niobium monosulfide (NbS) [P-6m2, #187] | DFT-r2SCAN | rigidity modulus 106 GPa | modulus of elasticity in tension 269 GPa
Ta3C2 [R-3m] | DFT-r2SCAN | rigidity modulus 178 GPa | modulus of elasticity in tension 444 GPa